{"compound": "4H-SiC", "space_group": "P63mc", "system": "interstitial Pt, 4H polytype, charge +2, atom: Pt with 3 C at 1.84 to 2.15 Å and 4 Si at 2.19 to 2.55 Å, part of the defect", "method": "HSE06 ΔSCF on r2SCAN geometries", "remark": "such values missed their lab check, which had only other elements", "Pt 4f BE shift referenced to the Pt_i defect with charge 0 [eV]": 2.02}